Simulation summary

| Compound | Space group | Case | Theory | Remark | Result |
|---|---|---|---|---|---|
| HgZn3S3Te | R3m, #160 | (0001) biaxial strain, ε = +1.6% | N12 | - | theoretical band-gap energy 0.00 eV |
| NTe | Cmcm | started as Cmcm | r²SCAN | doubtful: it includes the strain energy of another functional's geometry | formation energy 0.88 eV atom⁻¹ |
| LiAlTiSe4 | I-4, #82 | - | SevenNet-l3i5+D3(BJ) (machine-learned potential) | - | lowest optical-branch frequency at the BZ center (negative for an imaginary mode) 64.58 1/cm |
| Sr2PdH4 | I4/mmm | - | DFT-LDA | doubtful | CBM effective mass 0.43 m₀ |
| Ba3CoC4 | C2/m, #12 | - | r²SCAN | - | Debye temperature from elastic constants 210.5 K |
| Cu6In2BiSb | P-6m2, #187 | - | r²SCAN | - | DOS near E_F (about ±0.2 eV) 0.402 states/eV per atom |
| MgAg2ZrSe4 | I-4, #82 | - | r2SCAN+D3(BJ) | - | volume per atom 26.9 Å³/atom |
| Sn2GeSi5 | Cmm2 | - | SevenNet-0 (machine-learned potential) | without LO-TO splitting | top zone-centre optical mode 416 1/cm |
| hexagonal BaF2 | - | at 16 GPa | EV93 | - | CBM effective mass 0.57 m₀ |
| Ca3LaRh4Sn8 | Cm, #8 | at 3 GPa | HISS | - | theoretical band-gap energy 0.00 eV |
| Ta2NbW2Al4 | C2/m, #12 | - | PET-OMAD-S (machine-learned potential) | without LO-TO splitting | top zone-centre optical mode 359 1/cm |
| Zn5Sc3 | Cmmm, #65 | - | r²SCAN | - | lowest optical-branch frequency at the BZ center (negative for an imaginary mode) 20.09 1/cm |
| MnRu | Imma, #74 | same cell size and shape as VRu | optB86b-vdW | - | net magnetic moment μ 1.57 μB/atom |
| Ti2SnN | P63/mmc, #194 | - | PET-MAD-S 1.6 (machine-learned potential) | - | G_Hill 65.69 GPa; Hill Young's modulus E_H 168.6 GPa; stiffness matrix element C11 203.1 GPa; stiffness matrix element C12 84.24 GPa; stiffness matrix element C13 92.29 GPa; stiffness matrix element C33 223.7 GPa |
| CrMn2Pd | Fm-3m, #225 | - | r²SCAN | - | net magnetic moment μ 3.10 μB/atom |
| RuCoCuAl | P4mm, #99 | +4.5% [001]/[110] shear strain | PBEsol+SOC | - | net magnetic moment μ 0.39 μB/atom |